Calculated properties

I-covered Al(110) at a coverage of 4.4 I atoms/nm², starting from the clean surface, surface unit cell of 0.90 nm² by r2SCAN+rVV10 (remark: from a provisional projection) -> mean ICOHP of the intact back bonds to Al before the modification (surface Al bonded to 1 I of the added atoms) -2.21 eV, mean ICOHP of the intact back bonds to Al after the modification (surface Al bonded to 1 I of the added atoms) -2.09 eV